Simulation summary

| Formula | Symmetry | Method | Density of electronic states g(E) within roughly 0.4 eV on either side of the Fermi level [states/eV per atom] |
|---|---|---|---|
| Ca6PdAu5 | C2/m | HSE06 | 0.496 |